{"formula": "Ba₂Sr₂HfTiS₈", "sg": "Amm2, no. 38", "xc": "r²SCAN", "remark": "doubtful", "electron band mass [m₀]": 0.28}
{"formula": "selenium (Se)", "sg": "C222₁, no. 20", "xc": "HSE06+D3(BJ)", "electron band mass [m₀]": 0.72}
{"formula": "ZrHf₂Se₃S₃", "sg": "Cm, no. 8", "xc": "DFT-LDA", "remark": "doubtful", "electron band mass [m₀]": 0.53}
{"formula": "Y₂CdMgAs₂O₂", "sg": "P4̄m2, no. 115", "xc": "DFT-LDA", "electron band mass [m₀]": 1.17}
{"formula": "ScGeBiTe4", "sg": "R3m", "xc": "r2SCAN+rVV10", "remark": "doubtful", "electron band mass [m₀]": 0.83}
{"formula": "ScAl₂In₃N₆", "sg": "P31m, no. 157", "xc": "MS2", "electron band mass [m₀]": 0.18}
{"formula": "ZnCdTaN₃", "sg": "C2/m, no. 12", "xc": "GGA-PBEsol", "electron band mass [m₀]": 0.59}
{"formula": "Sr₂CdPAs", "sg": "Cmc2₁, no. 36", "xc": "GGA-PBEsol", "electron band mass [m₀]": 0.12}
{"formula": "SnZrBr6", "sg": "C2/m", "case": "sheet, 1 layer", "xc": "MGGAC", "electron band mass [m₀]": 0.76}
{"formula": "Hg₂Zn₈S₂Te₃Se₅", "sg": "C2, no. 5", "xc": "DFT-LDA", "electron band mass [m₀]": 0.07}
{"formula": "Rb₂BaCd₂Se₃S", "sg": "Cm, no. 8", "xc": "GGA-PBEsol", "electron band mass [m₀]": 0.23}
{"formula": "Ba3SrO8", "sg": "Immm", "xc": "r²SCAN", "electron band mass [m₀]": 0.60}